Computed values

boron at the symmetric [1-10] tilt boundary Σ3 (112) of fcc iridium, 1.38 solutes per nm² of boundary by DFT (r2SCAN) (remark: this method missed its lab check) -> lowest segregation energy E_seg,min with respect to the most stable solute site in bulk Ir (negative if bound) -1.60 eV